LuNiSn4 (Cmmm) by DFT-r2SCAN => interband ε2 (0.5 eV) 86, interband ε2 (0.75 eV) 54, interband ε2 (1 eV) 48, interband ε2 (1.25 eV) 39, interband ε2 (1.5 eV) 34, interband ε2 (2 eV) 24
Ga2RuMgSc4 (R-3m, rhombohedral) by DFT-r2SCAN => interband ε2 (0.5 eV) 36, interband ε2 (0.75 eV) 39, interband ε2 (1 eV) 29, interband ε2 (1.25 eV) 22, interband ε2 (1.5 eV) 20, interband ε2 (2 eV) 24
SnZn5Rh6 (Cmmm, orthorhombic) by DFT-r2SCAN => interband ε2 (3 eV) 11, interband ε2 (5 eV) 4.4
Ga3AuLa4 (Pmm2, orthorhombic) by DFT-r2SCAN => interband ε2 (0.5 eV) 63, interband ε2 (0.75 eV) 41, interband ε2 (1 eV) 31, interband ε2 (1.25 eV) 24, interband ε2 (1.5 eV) 20, interband ε2 (2 eV) 20
Ni8Si2Sb (C2/m, monoclinic) by DFT-r2SCAN => interband ε2 (0.5 eV) 66, interband ε2 (0.75 eV) 43, interband ε2 (1 eV) 32, interband ε2 (1.25 eV) 30, interband ε2 (1.5 eV) 25, interband ε2 (2 eV) 18
CeZn (Pm-3m) by DFT-r2SCAN => interband ε2 (3 eV) 10, interband ε2 (5 eV) 6.7
Zr3N2S (P6_3/mmc, hexagonal) by DFT-r2SCAN => interband ε2 (0.5 eV) 74, interband ε2 (0.75 eV) 65, interband ε2 (1 eV) 61, interband ε2 (1.25 eV) 50, interband ε2 (1.5 eV) 38, interband ε2 (2 eV) 24
L12 Pd3Ti by DFT-r2SCAN => interband ε2 (0.5 eV) 7.9, interband ε2 (0.75 eV) 17, interband ε2 (1 eV) 27, interband ε2 (1.25 eV) 37, interband ε2 (1.5 eV) 55, interband ε2 (2 eV) 59
VSrP (P4/nmm, tetragonal) by r²SCAN+rVV10 => interband ε2 (3 eV) 7.9, interband ε2 (5 eV) 8.0
RuLa3I3 (P2_1/m, monoclinic) by r²SCAN+rVV10 => interband ε2 (0.5 eV) 14, interband ε2 (0.75 eV) 6.6, interband ε2 (1 eV) 9.9, interband ε2 (1.25 eV) 6.3, interband ε2 (1.5 eV) 4.6, interband ε2 (2 eV) 4.4
CuTi4Si4 (C2/m, monoclinic) by DFT-r2SCAN => interband ε2 (3 eV) 12, interband ε2 (5 eV) 12
Y2RhIrGa (Imm2) by DFT-r2SCAN => interband ε2 (3 eV) 17, interband ε2 (5 eV) 7.3
Ag2PdCa3 (P4/mmm, tetragonal) by DFT-r2SCAN => interband ε2 (0.5 eV) 32, interband ε2 (0.75 eV) 16, interband ε2 (1 eV) 28, interband ε2 (1.25 eV) 22, interband ε2 (1.5 eV) 14, interband ε2 (2 eV) 6.8
CsCl-type cobalt monosilicide (Pm-3m, cubic) by DFT-r2SCAN => interband ε2 (3 eV) 16, interband ε2 (5 eV) 8.2
AgPdTe4 (P2/m) by r²SCAN+rVV10 => interband ε2 (0.5 eV) 84, interband ε2 (0.75 eV) 80, interband ε2 (1 eV) 55, interband ε2 (1.25 eV) 38, interband ε2 (1.5 eV) 30, interband ε2 (2 eV) 19
GaZn12Ag3 (P4/mmm, tetragonal) by DFT-r2SCAN => interband ε2 (3 eV) 6.8, interband ε2 (5 eV) 2.0